First-principles data

At the r²SCAN+rVV10 level, the reaction O-H* + ZrCl4 → O-ZrCl3* + HCl at a full inhibitor layer of aniline (bound by aniline + OH* → C6H6N* + H2O; 4.2 per nm²), less one molecule per cell, on OH-terminated amorphous HfO2 (6.7 OH nm⁻²) (1.19 nm² cell) (remark: not checked against measurements; one patch of a glass that a learned potential made) shows an energy of the transition state with respect to the separated reactants of -0.46 eV, an ETS − EIS, with the adsorbed state as initial state (IS) of 1.24 eV, a ΔETS = ETS(with inhibitor) − ETS(without inhibitor), best site on each surface of 1.22 eV, a final-state energy with products adsorbed, relative to reactants at infinite separation of -0.68 eV and a reaction energy from the separated reactants to the separated products of -0.96 eV.